Simulation summary

akimotoite (MgSiO3) in R-3, no. 148 (+1% [0001] uniaxial strain) was studied in HSE06@PBE, where its calculated direct gap Eg,dir equals 8.056 eV. When unstrained MgSiO3 (enstatite, Pbca) is measured, the band gap is 8.8 eV (300 K, normal-incidence specular reflectance). Within revPBE, Ni5Fe2 in C2/m, no. 12 ((001)-plane biaxial strain: +1.5%) is found to have a magnetization M of 1.20 μB/atom.